Task: estimate the r2SCAN on r2SCAN+rVV10 geometries result for a Cl atom (bonded to 2 Hf of the surface) of reacted SiMe2Cl2 (split into C2H6ClSi (on Hf and O) and Cl (on Hf)) on bare monoclinic HfO2(-111) (coverage 0.76 per nm²) (remark: other products may be lower).
Answer: Bader charge on Cl in the ground state -0.73 e, Q_Bader of Cl (final state, incl. core-hole charge) 0.01 e and adsorbate Bader electron gain in the core-hole state (overstates charge transfer) 0.22